DFT results

## NiSi (Pnma), Br migration by the interstitial mechanism, at rest Br takes a site of Si and pushes that atom out
RPBE on rescaled r2SCAN geometries results
remark: not checked against measurements; the small cell strains the interstitial, raising its energy; the small cell strains the saddle, raising its energy; reaching this path from the most stable site may cost more
classical energy barrier to three-dimensional migration (no ZPE): 2.07 eV
Em for 3D diffusion (incl. r2SCAN ZPE): 2.07 eV

## Nb4N3 (I4/mmm), Cl hopping between interstitial positions, path involves N kick-out, forming Cl_N
r2SCAN+rVV10 on rescaled r2SCAN geometries results
remark: not checked against measurements; the small cell strains the saddle, raising its energy; a lower path may have been missed
classical energy barrier to three-dimensional migration (no ZPE): 4.19 eV
Em for 3D diffusion (incl. r2SCAN ZPE): 4.19 eV

## Ta2N (P-31m), C hopping between interstitial positions, stable configuration: substitutional C on the N sublattice plus the ejected N atom
r²SCAN results
remark: not checked against measurements; the lowest interstitial has a host atom off its site, which may take a high barrier to reach; in the undisturbed crystal it would dissolve less, bind to vacancies more strongly and perhaps move faster; reaching this path from the most stable site may cost more
classical energy barrier to three-dimensional migration (no ZPE): 3.77 eV
3D migration energy barrier Em with zero-point correction: 3.73 eV

## RuTi (Pm-3m), C migration by the interstitial mechanism
PBEsol on rescaled r2SCAN geometries results
remark: not checked against measurements
classical energy barrier to three-dimensional migration (no ZPE): 1.78 eV
Em for 3D diffusion (incl. r2SCAN ZPE): 1.75 eV